Simulation summary

Crystal; Space group; Case; Functional; Bulk modulus K [GPa]; experiment
HoAu3; P63/mmc; -; GGA-PBE; 106; -
Re2Ni2OsIr; P21/m; -; r²SCAN; 336; -
LiEuBi; Pnma; -; r²SCAN; 33; -
KGdTe4; P4/nbm; -; r²SCAN; 28; -
Th2O(PO4)2; Cmce; -; r2SCAN+rVV10; 135; -
KSnI3; R-3; -; r²SCAN; 8; -
TiVB4; Pmmm; no spin; r²SCAN; 277; -
Re3OsN; P63mc; -; r²SCAN; 413; -
YPdAs; P63mc; -; r²SCAN; 108; -
beta-USi2; -; -; r²SCAN; 106; -
Rb2BiAuO4; P-1; -; r²SCAN; 28; -
Bi2CdMnO6; R3; -; r2SCAN+rVV10; 129; -
OsNb4N3H2; P-6m2; no spin; r²SCAN; 289; -
ZrNbAl4; F-43m; -; r²SCAN; 135; -
Na2SeO4; Fddd; -; GGA-PBE; 36; -
KLu(SO4)2; R-3; -; r²SCAN; 20; -
KZnN; P63/mmc; -; r2SCAN+rVV10; 71; -
Li5Nd4LuSe2S8; P-1; -; r²SCAN; 45; -
MgZr2H6; P-3m1; -; GGA-PBE; 104; -
CoSn(BO3)2; R-3; -; r2SCAN+rVV10; 177; -
LiHfCo2H6; Fm-3m; -; r²SCAN; 155; -
Al2O3; Pbcn; -; r²SCAN; 256; Al2O3 (corundum, R-3c): bulk modulus 257 GPa
Li3Mg2Zr2B2; P-6m2; -; r²SCAN; 44; -
Ag2PbCdS4; Pc; -; r2SCAN+rVV10; 57; -
KLu(CO3)2; C2/c; -; r2SCAN+rVV10; 71; -
LuAcWO6; P6322; -; r²SCAN; 128; -
Ti5Nb4Ga; R-3m; -; GGA-PBE; 133; -
Cu3TeS3I; R3m; -; r2SCAN+rVV10; 58; -
GdCo3NiB4; Pmn21; -; r²SCAN; 223; -
PdIrSe2; P42/m; -; r²SCAN; 115; -
Gd2Rh2Pd2P3; I-4m2; -; r²SCAN; 149; -
MnRhPdSb; F-43m; -; r²SCAN; 154; -